| Compound | Symmetry | System | Theory | Result |
|---|---|---|---|---|
| A15 V3Ga | - | 16 GPa | DFT (PBEsol) | V/N 12.2 Å3/atom |
| RbIF2 | R-3m, rhombohedral | - | PBE+D3(BJ) | electron effective mass m* 1.66 m_e |
| MnFeCo4Ni2 | P3m1, trigonal | biaxially strained by +2% in the (0001) plane | PET-OMat-S (machine-learned potential) | V/N 11.2 Å3/atom |
| GeBi2Sb2S7 | P-3m1, trigonal | - | rev-vdW-DF2 | V/N 24.3 Å3/atom |